DFT results

HfTi3N4 (Cmmm), neutral missing N atom (v(N)) by r2SCAN with the RPA's correction -> N vacancy formation energy with RPA correction 2.87 eV
1T-IrTe2 by r2SCAN+D4 -> exfoliation energy per unit area 45.3 meV/Å^2, exfoliation energy per unit area without the van der Waals term 26.88 meV/Å^2
Mn2Ga3 (I4/mmm) by r2SCAN meta-GGA -> volume 14.5 Å³ per atom
α-Ta2C (P-3m1), (01-13) surface by r2SCAN meta-GGA -> WF 4.07 eV